First-principles data

Compound	Space group	Case	Method	Remark	Result
PtMoHfS6	P3m1	-	hybrid DFT (HSE06)	doubtful: it includes the strain energy of another functional's geometry	heat of formation -0.84 eV/atom
K2NiF4-type Ca2SiO4	I4/mmm	+2.4% strain along [110], no Poisson relaxation	hybrid DFT (HSE06)	-	calculated lowest direct bandgap 6.916 eV
Zr2TaS6	P-3m1	with the lattice vectors of TaZr2Se6	HSE06+D3(BJ)	-	average DOS within approximately ±0.2 eV of the Fermi level 0.246 states/eV per atom
CuAgSb	F-43m	-1.5% biaxial strain parallel to (001)	DFT-LDA	-	average DOS within approximately ±0.2 eV of the Fermi level 0.340 states/eV per atom; average vF 9.811 10⁵ m/s
Zn3Ag6AuCd2	C2/m	-	PET-OMat-S (machine-learned potential)	-	Hill shear modulus 16.31 GPa; isotropic Young's modulus in the Voigt–Reuss–Hill (VRH) scheme 45.78 GPa; highest phonon frequency at q = 0 for the cell used in the calculation 162.4 cm⁻¹; AuAg2Zn–CdAg2Zn mixing energy (P4/mmm endmembers as reference) 2.406 meV per atom; isotropic Poisson ratio (VRH) 0.403; aggregate compressional wave velocity VP 3.188 km s⁻¹
Mn6CoMg3O16	P3m1	-	r²SCAN0	not the ground state	largest local magnetic moment (spin contribution) 2.770 μB
AgLuOSe	P4/nmm	-	HSE03	-	calculated energy gap 1.61 eV
ZnHgCd2S4	R3m	uniaxial strain ∥ [1-100]: +1%	DSH+SOC	-	calculated lowest direct bandgap 1.927 eV
SnSrF6	Fm-3m	-	PET-MAD-S 1.6 (machine-learned potential)	-	V/N 21.0 Å^3/atom
Sn3SSe2	C2/c	-	r²SCAN+rVV10	-	V/N 25.9 Å^3/atom
Ca2TeO	P4/mmm	-	SOGGA	doubtful: the cell and its end members may not have kept one structure	CaO–CaTe mixing energy (Fm-3m endmembers as reference) 683.2 meV per atom
Al2Ir3Sc	P4/mmm	-	DFT (r2SCAN)	-	heat of formation -1.05 eV/atom
AlMoSb	I4mm	-	TM	-	average DOS within approximately ±0.2 eV of the Fermi level 0.111 states/eV per atom
TiSc2GeC	P4/mmm	-	DFT (PBEsol)	-	C33 317.3 GPa; C44 80.66 GPa; isotropic Poisson ratio (VRH) 0.211; aggregate compressional wave velocity VP 7.313 km s⁻¹; vt (polycrystal) 4.427 km s⁻¹; elastic Debye temperature θD 579.6 K
Zn3BeTe4	R3m	-	DFT (PBEsol)	without LO-TO splitting	maximum zone-center phonon frequency (no LO-TO splitting) 467 cm⁻¹
CdSn2ZnTe4	C2/m	-	DFT (PBEsol)	-	heat of formation -0.24 eV/atom